{"compound": "interstitial hydrogen in amorphous indium tungsten oxide (In:W = 14:1)", "system": "mean over samples", "method": "DD-PBE0", "remark": "a learned potential made the glass; not checked against measurements; single trapped electrons weren't searched, and may be lower in hybrids", "(+1/-1) transition level below the conduction band minimum (most stable site for each charge state, hydride only for charge -1) [eV]": -0.92}
{"compound": "subsurface O interstitial in CoSi2(110) (Co/Si termination)", "system": "the most weakly bound atom of an adsorbed layer of 9.9 O atoms/nm² (8 per cell), with the others left on the surface, most stable site 2.15 to 4.3 Å deep", "method": "r²SCAN+rVV10 on rescaled rev-vdW-DF2 geometries", "remark": "the same calculation in rev-vdW-DF2 missed its lab check on pure metals", "E_rel with respect to O_ads [eV]": 2.72}
{"compound": "amorphous InGaZnO4 slab bearing 6.9 OH per square nanometer of surface", "system": "band of the Ga-O stretch of OH bonded to Ga (one mode per cell) at the reacting site before the step O-AlCl2* + H2O → O-AlCl(OH)* + HCl (earlier: AlCl3 monomer binds at O-H and loses Cl as HCl), 1.2 nm² cell", "method": "rev-vdW-DF2", "remark": "one small patch, and a learned potential made the glass", "average length of the stretching bonds [Å]": 1.833}
{"compound": "polar orthorhombic (Pca21) HfO2 with Al on 6.25% of the cation sites and Nb on 6.25% of the cation sites", "system": "(001) film at 0% biaxial strain, one quasi-random Hf28Al2Nb2O64 cell, uniform polarization reversal through the tetragonal structure", "method": "r²SCAN+rVV10", "remark": "the tetragonal structure is distorted", "average volume per cation in the transition-state structure [Å^3]": 32.90, "computed band gap (at the transition state) [eV]": 3.7}